Computed values

Task: estimate the r2SCAN result for U2AsN2 in I4/mmm.
Answer: density 11.11 g/cm³, cohesive energy 6.22 eV/atom and states at Fermi level 0.402 per eV per atom

Q: What does r2SCAN give for KC2N3 in Amm2?
A: The density is 1.35 g/cm³ and the cohesive energy is 5.17 eV/atom.

Q: What does r2SCAN give for RbLiMnO2 in P-4m2?
A: The formation energy is -1.75 eV per atom.

Task: estimate the r2SCAN result for CrBe3 in P6_3/mmc (no spin).
Answer: volume 8.8 Å³ per atom